Computed values

Formula & Symmetry & Case & Functional & Remark & Result \\
\hline
rearranged form of fluorinated wurtzite ZnO(10-10), with F & - & recoil ejection of F from the surface, 1.34 nm² slab at 0 K, F launched along the outward normal from 1.93 Å below the top atom, 3 bonds to substrate Zn & r²SCAN & - & mean length of its F-Zn bonds to the surface (before the kick) 2.07 Å; Bader charge of the kicked F (before the kick) -0.78 e; mean Bader charge of the Zn bonded to it (before the kick) 1.35 e \\
gas-phase conversion of Pt(OH)F$_5$ to Pt(OH)$_2$F$_4$ via protonolysis by H$_2$O with release of HF & - & - & transition-state theory with Eckart tunneling on PW6B95-D3(BJ)//ωB97X-D3(BJ) & the same calculation in ωB97M-V missed its lab check on rates; strong spin-orbit coupling is left out & log10 of the rate constant in cm³ molecule⁻¹ s⁻¹ (100 °C, high-pressure limit) -19.0; log10 of the rate constant in cm³ molecule⁻¹ s⁻¹ (200 °C, high-pressure limit) -17.6; log10 of the rate constant in cm³ molecule⁻¹ s⁻¹ (300 °C, high-pressure limit) -16.6; log10 of the rate constant in cm³ molecule⁻¹ s⁻¹ (400 °C, high-pressure limit) -16.0 \\
a-GaZnO (Ga:Zn = 5:1) & - & O atom (bonded to 3 Ga; 3.48 Å from the defect) at an O vacancy holding one H (charge +1; as H on metal; the missing O was bonded to 3 Ga; nearest metals Ga at 1.8 Å, Ga at 2.1 Å, Ga at 2.9 Å, Ga at 3.1 Å and Ga at 3.7 Å) & r²SCAN & such values missed their lab check; a learned potential made the glass; includes a lasting rearrangement of the glass & quadrupole coupling C_Q of ¹⁷O 5.25 MHz; field-gradient asymmetry η 0.33 \\
Zr & #194 & lithium interstitial & RPBE on r²SCAN geometries & not checked against measurements & solution energy (against bulk Li) 2.39 eV \\
Os & #194 & nitrogen interstitial migration, along [001], where transport is fastest, 1 bar N$_2$ atmosphere, treated as an ideal dilute solution without compound formation & r²SCAN+rVV10 + harmonic transition-state theory on rescaled r²SCAN geometries and vibrations & the same calculation in r2SCAN missed its lab check on diffusivities; reaching this path from the most stable site may cost more & log10 of the permeability in atoms/(m s) (100 °C) -41.7; log10 of the permeability in atoms/(m s) (400 °C) -15.2; log10 of the permeability in atoms/(m s) (800 °C) -2.8 \\
4H-SiC & #186 & vanadium at the silicon position adjacent to chlorine at the carbon position, 4H polytype, charge -1, spin 3/2, on the hexagonal site of C and the hexagonal site of Si, about Cs symmetry, nucleus: Cl with 2 Si at 2.19 to 2.20 Å and 1 V at 2.34 Å, part of the defect, 2.34 Å from the atom with the most spin & DD-PBE0 on HSE06 geometries & the sign means little, as η is near 1 & quadrupole coupling eQVzz/h of ³⁵Cl 20.1 MHz \\
clean β-Mo$_2$N-structure W$_2$N(001), tetragonal phase & - & ordered monolayer of the phosphonic acid C18H39O3P (R-PO(OH)2 → RPO3H* + ½ H2, R = octadecyl), surface density 3.64 molecules per nm², 2 in each cell & rev-vdW-DF2 & not checked against measurements; the uncoated surface has a lower, rebuilt form & reaction energy per molecule (from the uncoated surface and the gas, negative if favourable) -4.90 eV; reaction energy per area (from the uncoated surface and the gas, negative if favourable) -17.9 eV/nm² \\
alpha-quartz SiO$_2$ & #154 & sulfur at the oxygen position adjacent to boron at the silicon position, charge +2, spin 1/2, about C1 symmetry, nucleus: Si with 3 O at 1.58 to 1.60 Å and 1 S at 2.36 Å, 2.36 Å from the atom with the most spin & HSE06 & - & net spin on the atom (in its Voronoi cell) -0.001 electrons; net s spin on the atom (in its PAW sphere) -0.002 electrons; net p spin on the atom (in its PAW sphere) -0.004 electrons \\
O-site C with added F close to the a-HfO$_2$/a-InGaZnO$_4$ interface & - & at a depth of 0.9 Å in amorphous InGaZnO$_4$ from interface 1 & r²SCAN & one site in one model; includes a wider rearrangement of the stack; not checked against measurements & binding energy (positive if bound) relative to a free F atom (charge +2 before and after) 3.32 eV; binding energy (positive if bound) relative to a free F atom (charge +1 before and after) 5.48 eV; binding energy (positive if bound) relative to a free F atom (charge 0 before and after) 3.49 eV \\
amorphous GeO$_2$ network & - & reaction Ge-O + HBr → Ge-Br + H-O of one molecule with one Ge-O bond, lowest value found among bonds of this type & rev-vdW-DF2 on r²SCAN+rVV10 geometries & barely checked against measurements; a learned potential made the glass; probably about 0.2 eV too low, to judge by coupled cluster on molecules; the attacked bond doesn't fully break; a higher saddle may lie on the way & transition-state energy (relative to the free gas and the empty glass) -0.03 eV \\
substitutional fluorine impurity (F_O) in amorphous In-Ga-Zn-O of composition In:Ga:Zn = 2:3:1 & - & mean of the values at the individual sites & HSE06 (relaxed in HSE06) & a learned potential made the glass; not checked against measurements; a lower hop is often missed; one hop doesn't show how mobile it is & lowest single-hop barrier (charge +1, F moves to another place) 1.57 eV \\
HfO$_2$ & #29 & oxygen vacancy defect adjacent to strontium at the hafnium position, ground-state structure at each charge state q & HSE06 & not checked against measurements & lowest principal value of the elastic dipole (positive if it expands the crystal) (charge -2, Fermi level at the valence band top) 10.2 eV; middle principal value of the elastic dipole (positive if it expands the crystal) (charge -2, Fermi level at the valence band top) 16.1 eV; highest principal value of the elastic dipole (positive if it expands the crystal) (charge -2, Fermi level at the valence band top) 20.2 eV \\
amorphous mixed oxide of indium, gallium and zinc in the atomic proportions 10:1:1 & - & In atom (bonded to 5 O; 3.10 Å from the defect) at interstitial H (charge -1; as H on metal; nearest metals In at 1.7 Å, Zn at 2.2 Å, Ga at 3.0 Å, In at 3.1 Å and In at 3.5 Å) & LAK on r²SCAN geometries & such values missed their lab check, which had only other elements; a learned potential made the glass; usually not the lowest form at this charge; includes a lasting rearrangement of the glass & quadrupole coupling C_Q of ¹¹⁵In 207 MHz \\
Ir(Me-amd)(CO) + HI → IrH(Me-amd)I(CO) (oxidative addition, gas phase) & - & Me-amd: N,N'-dimethylacetamidinate & r²SCAN-D4//ωB97X-D3(BJ) & the same calculation in ωB97M-V missed its lab check on transition metals' reaction enthalpies & reaction enthalpy at 298 K -257.2 kJ/mol \\
a shorted capacitor of wurtzite Al0.67Sc0.33N (0001) between Ru(0001) electrodes & - & 8 cation planes thick, ordered alloy with zigzag chains of the rarer cation, hcp Ru strained to fit the film, abrupt single-domain model, with 2/3 N added for each outermost cation at its top interface, polarized away from the top interface & TASK on r²SCAN+rVV10 geometries & the same calculation in HSE06 missed its lab check & electron barrier (interface that the polarization points away from) 2.94 eV; electron barrier (interface that the polarization points toward) 2.02 eV; hole barrier (interface that the polarization points away from) 0.83 eV; hole barrier (interface that the polarization points toward) 1.75 eV \\
O vacancy near the interface of SiO$_2$ on the polar faces of 4H-SiC & - & 5.0 Å deep in amorphous SiO$_2$ measured from interface 1, SiO$_2$ on the (0001) Si face of 4H-SiC & HSE06 & one site in one model; shallow levels aren't counted & stable charge across the gap of 4H-SiC 0.00 e \\